* orthorhombic GeHf2Si (Pmn21): AM05 average volume per atom 17.2 Å³/atom
* orthorhombic GaS (Pnnm), ε_[100] = -1%, uniaxial: PBEsol+D3(BJ) calculated band gap Eg 1.72 eV; vs experiment: unstrained GaS (phase not stated): band gap 2.5 eV (indirect, bulk)
* triclinic Ge2PbSi8Sn (P1): HSE06 calculated band gap Eg 0.69 eV
* trigonal As3GaIn5P3 (P3m1): PET-MAD-S 1.6 (machine-learned potential) frequency of the lowest Γ-point optical mode (negative values denote imaginary frequencies) 31.59 cm⁻¹, average κL at room temperature 18.68 W/(m K), in-plane (⊥ c) lattice thermal conductivity at room temperature 19.86 W/(m K), phonon thermal conductivity along the c-axis at room temperature 16.31 W/(m K), direction-averaged lattice contribution to the thermal conductivity at room temperature with every element isotopically pure 18.76 W/(m K)